First-principles data

orthorhombic TlAl3Te5 in No. 36 by HSE06 => computed minimum direct band gap 1.82 eV
orthorhombic CsPbBi in No. 20 by HSE06 => computed minimum direct band gap 1.29 eV
rhombohedral SrTiF6 in No. 148 by HSE06 => computed minimum direct band gap 7.21 eV
Cs2ZnMnO4 in Pc by r2SCAN+U => computed minimum direct band gap 0.76 eV
triclinic Bi2MnS4 in No. 2 by PBE => computed minimum direct band gap 0.98 eV
rhombohedral LiPbIrF6 in No. 146 by HSE06 => computed minimum direct band gap 4.17 eV
monoclinic La2MgSnO6 in No. 14 by PBE => computed minimum direct band gap 3.98 eV
monoclinic CoB2O3F2 in No. 8 by r2SCAN+rVV10 => computed minimum direct band gap 2.00 eV
anti-Ruddlesden-Popper Ca4Sb2O by HSE06 => computed minimum direct band gap 1.86 eV
monoclinic TbNbO4 in No. 12 by HSE06 (remark: 4f levels left out) => computed minimum direct band gap 3.24 eV
monoclinic Bi2(PO4)Cl3 in No. 11 by HSE06 => computed minimum direct band gap 3.85 eV
tetragonal CsPdPS4 in No. 140 by PBE => computed minimum direct band gap 1.60 eV